DFT results

[TASK] onefold-coordinated O dangling bond (one Ge neighbour) near the interface of GeO2 on Ge(001), model 2, 4.3 Å into the amorphous GeO2 from interface 2 (remark: one site in one model; one charge is only metastable; the same calculation in HSE06 missed its lab check): energy of the 0/-1 charge transition level above the valence-band maximum of germanium = -1.29 eV
[r²SCAN] Si dangling bond (backed by two O and one Ge) near the interface of SiO2 on Ge(001), 1.1 Å into the amorphous SiO2 from interface 2 (remark: one site in one model; one charge is only metastable; a nearby site is lower; a lower state of another sort isn't counted; the same calculation in HSE06 missed its lab check): energy of the +1/0 charge transition level above the valence-band maximum of germanium = 1.00 eV, energy of the 0/-1 charge transition level above the valence-band maximum of germanium = 0.65 eV
[HISS] Ge dangling bond (backed by two Ge and one O) with P in place of the Ge near the interface of HfO2 on Ge(001), 0.3 Å into the Ge from interface 2, the lower (001) face of Ge against HfO2 (remark: one site in one model; one charge is only metastable; the same calculation in HSE06 missed its lab check): energy of the 0/-1 charge transition level above the valence-band maximum of germanium = 1.21 eV
[HISS] a Ge dangling bond (backed by three Ge) with N in place of the Ge near the interface of Al2O3 on Ge(001), 0.5 Å into the Ge from interface 2, the lower (001) face of Ge against Al2O3 (remark: one site in one model; one charge is only metastable; the same calculation in HSE06 missed its lab check): energy of the -1/-2 charge transition level above the valence-band maximum of germanium = 0.98 eV
[HSE] interstitial H near the interface of pseudomorphic Ge on Si(001), 2.7 Å into the Si from interface 1, bonded to 1 Ge + 1 Si at charge +1, bonded to 1 Si at charge -1 (remark: one site in one model; one charge is only metastable; its depth differs with its charge; this method missed its lab check): energy of the +1/-1 charge transition level above the valence-band maximum of germanium = -0.24 eV, separation of the Ge conduction-band bottom from the +1/-1 charge-state transition level, E_CBM − ε = 0.69 eV, energy of the +1/-1 charge transition level above the valence-band maximum of silicon = 0.72 eV, separation of the Si conduction-band bottom from the +1/-1 charge-state transition level, E_CBM − ε = 0.41 eV